Calculations on phosphorus substituting for sulfur (next to 3 Mo) in trigonal CrMoS2Se2 in P3m1, no. 156 (12.5% P substitution) with optB88-vdW yield a calculated E_LUMO − E_HOMO of 0.000 eV.